Calculations on C2Hf4SbSi (space group P-6m2, #187) with DFT (r2SCAN) yield a Si-site V_zz of -7.76 ×10²¹ V/m², an asymmetry parameter η of the Si EFG tensor of 0.00, a C-site V_zz of 0.15 ×10²¹ V/m², an asymmetry parameter η of the C EFG tensor of 0.00, a Sb-site V_zz of -18.7 ×10²¹ V/m² and an asymmetry parameter η of the Sb EFG tensor of 0.00.